Computed values

Formula & Space group & Theory & Formation energy per atom [eV per atom] \\
\hline
La₂Cu₂Ag & No. 127 & r²SCAN & -0.18 \\
Ca₂InMoO₆ & No. 14 & r2SCAN+U & -2.59 \\
GaCr₂VO₆ & No. 146 & r2SCAN+U & -2.35 \\
Mn4Pd5Pt & C2/m & r²SCAN & -0.53 \\
Sc₈GeTe₃ & No. 6 & r²SCAN & -0.91 \\
Ca₂Ir₂Ga & No. 15 & r²SCAN & -0.64 \\
MgRhAg & No. 156 & r²SCAN & -0.20 \\
CsTlSiSe₂S & No. 12 & r2SCAN+rVV10 & -0.94 \\
Ag₈Se₂S & No. 8 & r²SCAN & -0.02 \\
RbCH4 & Pnma & r2SCAN+rVV10 & -0.19 \\
Ag₄AuGa₃ & No. 139 & r²SCAN & 0.01 \\
Rb(H₂Se)(SeH) & No. 36 & r2SCAN+rVV10 & -0.40 \\
Fe₂OF₃ & No. 63 & r2SCAN+U & -2.28 \\
FeNi₄ & No. 87 & r²SCAN & -0.06 \\
Ti₃MoAs₄ & No. 164 & r²SCAN & -0.81 \\
Sc₂Rh₄Pd₂B & No. 139 & r²SCAN & -0.80 \\